DFT results

Crystal; Space group; Method; Remark; ΔE_mix vs. C2/c Sr3Ga2P4 and C2/c Ca3Ga2P4 [meV/atom]
monoclinic SrCa5Ga4P8; #5; r2SCAN+D3(BJ); doubtful: it includes the strain energy of another functional's geometry; 17.21